{"formula": "amorphous InGaZnO₄ surface with OH at an areal density of 6.9 nm⁻²", "case": "Ga atom (in C2H6GaO; bonded to C and O, and to 2 O of the surface) of the adsorbed product of the step O-GaEt2* + H2O → O-GaEt(OH)* + C2H6 (earlier: GaEt3 binds at O-H and loses Et as C2H6), θ = 0.86 nm⁻²", "xc": "r²SCAN on r²SCAN+rVV10 geometries", "remark": "one small patch, and a learned potential made the glass; the surface is metastable, as it has a lower form; the product may have lower forms", "ground-state Bader charge of Ga [e]": 1.66, "Bader charge of Ga with the core hole (hole charge included) [e]": 1.98, "change in adsorbate Bader electron population from the ground state to the core-hole state (overestimates electron transfer)": 0.35}
{"formula": "wurtzite GaN", "sg": "P6₃mc", "case": "vacancy–tin defect pair (Va_{N}–Sn_{Ga}), q = +2", "xc": "r2SCAN", "remark": "the vacancy's electrons may be shared out unevenly", "2-atom average of the Ga net atomic charge (Bader) at 2.5 Å from the defect center [e]": 1.42, "3-atom average of the N net atomic charge (Bader) at 2.6 Å from the defect center [e]": -1.59, "atoms-in-molecules (AIM) charge of one gallium atom 2.6 Å from the defect's center [e]": 1.46, "atoms-in-molecules (AIM) charge of one nitrogen atom 3.1 Å from the defect's center [e]": -1.60, "atoms-in-molecules (AIM) charge of one gallium atom 3.1 Å from the defect's center [e]": 1.62, "3-atom average of the N net atomic charge (Bader) at 3.3 Å from the defect center [e]": -1.59}
{"formula": "beta-Ga2O3", "sg": "C2/m", "case": "C on O's site next to interstitial H, charge +3, on the O site with 3 Ga at 1.84 to 1.94 Å, atom: Ga with 3 O at 1.83 to 1.89 Å and 1 C at 2.00 Å, 2.0 Å from the defect", "xc": "r2SCAN", "ground-state Bader charge of Ga [e]": 1.72, "Bader charge difference Δq of Ga (defective minus pristine crystal) [e]": -0.19}
{"formula": "zinc-blende GaAs", "sg": "F4̄3m", "case": "tungsten interstitial (Wᵢ), charge 0, atom: Ga with 4 As at 2.41 to 2.50 Å and 1 W at 2.56 Å, 2.6 Å from the defect", "xc": "r2SCAN", "ground-state Bader charge of Ga [e]": 0.60, "Bader charge difference Δq of Ga (defective minus pristine crystal) [e]": -0.07}